First-principles data

Within rev-vdW-DF2, CHCHCC* → C2H2* + C2* on Mo(111) is found to have a r‡(C–C), breaking bond of 1.86 Å, a transition-state imaginary-mode wavenumber with immobile slab atoms, sign dropped of 368 cm^-1, a Bader charge on the adsorbate in the transition state (net) of -2.27 e and a ZPVE correction to the forward barrier height of -0.07 eV.
Within HSE06, Hf0.75Zr0.25O2 (polar orthorhombic Pca2₁) doped with Al on 12.5% of the cation sublattice and charge-balanced by vacancies on 3.12% of O sites (no applied stress, random alloy modelled by one Hf21Zr7Al4O62 SQS, single-domain, axis convention: 1 the longest axis, 3 parallel to P on the fluorite-referenced branch) (remark: not checked against measurements; uncertain, as one strain is very soft) is found to have a piezoelectric charge coefficient (d33) of -8.4 pm/V, a piezoelectric charge coefficient (d31) of -13.2 pm/V, a piezoelectric charge coefficient (d32) of 3.1 pm/V, a piezoelectric charge coefficient (d15) of -4.5 pm/V and a piezoelectric charge coefficient (d24) of 2.9 pm/V.
In2O3:Ge (Ia-3, 6.25% of In sites, [Ge] = 1.9×10²¹ cm⁻³) (dopants: neutral and periodic, site neighbors: 6 O, lattice: undoped r2SCAN, site symmetry: -3, SOC: off) was studied in TASK on r2SCAN geometries (remark: the same calculation in HSE06 missed its lab check; another form is close in energy, and other methods may prefer it), where its calculated band-gap change ΔE_g for jellium electron doping of the pure host to the same carrier concentration equals -0.098 eV, its shift of the absorption edge to higher energy in the dopant-free host with the same number of extra electrons in jellium equals 1.543 eV, its electron optical mass in the jellium-doped pure host at equal carrier density equals 0.458 m_0 and its intraband plasma frequency of the pure host at equal electron doping with a homogeneous neutralizing background equals 2.40 eV.
A surface Pt atom (bonded to 9 Pt, and to Si of the adsorbate; 0.2 Å above the adsorbate-free surface's top heavy atom) beside the adsorbed product of the step SiMe3(NMe2) → SiMe3* + NMe2* on pristine Pt(111) (adsorbed at an areal density of 0.94/nm²) was studied in r2SCAN+rVV10 (remark: the program warned about the relaxation's electronic state; the product may have lower forms), where its min. Pt-Pt bond distance equals 2.76 Å, its longest Pt–Pt bond length equals 2.96 Å and its distance from surface Pt to the bonded Si atom of the adsorbate equals 2.34 Å.
A Hf atom (bonded to 4 O at 1.94 to 2.11 Å; 2.0 Å from the defect's centre; 0.7 Å into the amorphous HfO2 from the interface) at an O vacancy (charge 0; 1.0 Å into the amorphous Al2O3 from the interface) in a stack of amorphous HfO2 on an amorphous Al2O3 substrate was studied in HSE06 ΔSCF (remark: atoms' shifts narrowly missed their lab check; one small model of the interface; the frozen core made Hf's shifts 21% too large in test molecules), where its ΔBE (Hf 4f, same atom, with defect minus without) equals -0.59 eV.
An O atom (in a molecule with no bond to the surface; bonded to C and Si; accepting an H bond from O) of intact adsorbed SiMe3(OMe) on α-cristobalite SiO2(101) slab with single (Q3) silanols at a coverage of 4.9 nm⁻² (adsorbed at an areal density of 0.61/nm²) was studied in r2SCAN ΔSCF on r2SCAN+rVV10 geometries (remark: not checked against measurements), where its core-level O 1s binding-energy shift (relative to O bonded to C and Si in gaseous SiMe3(OMe)) equals 0.45 eV, its initial-state part of the O 1s shift (relative to O bonded to C and Si in gaseous SiMe3(OMe)) equals 1.25 eV and its final-state (screening) part of the O 1s shift (relative to O bonded to C and Si in gaseous SiMe3(OMe)) equals -0.80 eV.
The etch step *RhBr2 + *Br → RhBr3(g) (the Rh is an adatom, and takes Br from the terrace) on Rh(111) with 1.0 Br/nm² on the terrace (0.99 nm² surface cell) was studied in RPBE//r2SCAN+rVV10 (remark: not checked against measurements; a higher saddle may lie on the way; its electronic state is in doubt; r2SCAN+rVV10's magnetism here may be an artefact; the open-shell product is less sure), where its effective barrier including desorption, defined as the largest rise from any state to a later state equals 3.59 eV.
Within ωB97M-V/C-PCM//B3LYP-D4, HF attack on a GeF3-OGe(OH)3 cluster representing GeO2 with Ge–O bond rupture in aqueous medium (with 3 extra explicit water molecules and 1 M etchant, via an associative route other than the lowest route identified) (remark: this method missed its lab check; rough, as a constrained structure stands in for a saddle) is found to have a largest free energy barrier at 25 °C measured from the reactants or any preceding minimum of 35.5 kJ mol⁻¹.
Within HSE06 on r2SCAN geometries, the I3 (T2) stacking fault on (0001) in CdS (P63mc) is found to have a change in electron potential energy across the fault in the direction of the cation face of -0.082 eV.
the gas-phase dissociative electron attachment e⁻ + TeH(SiMe3) → TeH⁻ + SiMe3 was studied in r2SCAN-D4//ωB97X-D3(BJ) (remark: not checked against measurements), where its minimum energy thermochemically required for the reaction at 0 K equals 0.79 eV.
Within PBEsol + Landauer transport, the hcp Ru(0001) / R-3m CaSi2(11-20) junction (listed from the bottom up, matched at 32:3 surface cells, strained by up to 1.1%, each crystal's close-packed rows turned from the last one's by 16°) (remark: the same calculation in r2SCAN missed its lab check on sharp joins of pure metals; an idealized interface; a lower structure may exist) is found to have a RA product of 4.02 fΩ m², an average reflection probability R for electrons incident from the lower Ru side of 90.9 %, a ⟨R⟩ from the top CaSi2 side of 30.4 % and a Landauer G/A of 0.1509 ×10¹⁵ S/m².
Within DD-RSH-CAM, a P substitutional on Al (P(Al)) in cubic AlSb (F-43m) (remark: a charge may not be stable) is found to have a lowest charge state that is stable of -2 e.
The reaction SiH2Cl2(g) → SiH2Cl* + Cl* (dissociative adsorption) at two neighbouring top atoms (bare Si and bare Si) on otherwise H-saturated Si(111) (1.15 nm² surface cell) was studied in r2SCAN+rVV10, where its ZPE correction to the activation barrier, relative to the adsorbed state equals -0.01 eV, its difference in zero-point energy between the transition state and the separated reactants equals 0.00 eV, its ZPE(adsorbed state before reaction) − ZPE(separated reactants) equals 0.01 eV and its ΔZPE of reaction (separated reactants → product) equals 0.02 eV.
Tetrakis(dimethylamido)hafnium adsorbed on a full inhibitor layer of acetylacetone (enol) (bound by Hacac → C5H7O2* + ½ H2; 2.7 per nm²) on bare Co(0001) surface (surface cell area 1.47 nm², p = 10 Pa) was studied in transition-state theory on optB88-vdW//r2SCAN+rVV10 (remark: not checked against measurements; with estimated vibrations), where its log10(equilibrium coverage) of the molecularly adsorbed species at 250 °C, as a fraction of sites and with reactions neglected equals -7.4.
cleavage of hydrogen from surface-bound CH3C(CH2)NCCH2, with CH3C(CH)NCCH2 and H both staying adsorbed, on CoSi2(111) terminated by silicon was studied in RPBE//rev-vdW-DF2, where its E_a from the adsorbed reactant equals 0.84 eV and its TS energy vs. gas-phase reactant equals -0.35 eV.
ZB Zn0.67Mg0.33O containing yttrium dopants on 4.17% of cation sites and compensating cation vacancies at a site fraction of 2.08% (fully relaxed, single Zn29Mg16Y2O48 SQS) was studied in PBEsol (remark: not checked against measurements), where its lattice parameter a equals 4.572 Å.